Calculations on RhGe4 (space group P3121) with r²SCAN yield a dNN(Rh–Ge) of 2.52 Å and a NN Ge–Ge separation of 2.57 Å.